Task: estimate the r²SCAN+rVV10 result for CF₂ adsorbate on the clean (111) surface of nickel (coverage 1.20 per nm², intact).
Answer: shortest bond from adsorbate C to surface Ni 1.89 Å and largest change in C-F bond length on adsorption 0.057 Å